Simulation summary

[DFT-r2SCAN] LaNa2O4Ti (space group P2/c): E_form = -2.69 eV atom⁻¹
[r2SCAN+D4] Te2W (space group Pnma): volumetric mass density = 9.15 g/cm3, E_hull (compound itself excluded from the hull) = -70 meV per atom, density of states at the Fermi level = 0.13 per eV per atom; vs expt.: Te2W (orthorhombic, Pmn21): density 9.49 g/cm³
[r2SCAN+U+rVV10] O5Sr3Ti (space group Immm), no spin: atomic volume = 14.5 Å^3/atom
[DFT (HSE06)] 1T-Li2MnO2: energy gap Eg of the HSE06 starting point for one-shot GW = 4.36 eV
[r2SCAN+rVV10] BaBr4Pb (space group P2/c): E_form = -1.77 eV atom⁻¹
[optB86b-vdW] P (space group I4/mmm): volumetric mass density = 3.40 g/cm3, E_hull (compound itself excluded from the hull) = 105 meV per atom, density of states at the Fermi level = 0.36 per eV per atom; vs expt.: P (molecular P4): density 1.82 g/cm³
[r2SCAN+rVV10] Rb3Li3Sb2 (space group R-3m): magnetic moment = 0.00 μ_B/atom
[DD-r2SCANH] BF4Na (space group I-4): offset of the lowest direct gap above the band gap computed with DD-r²SCANH = 0.36 eV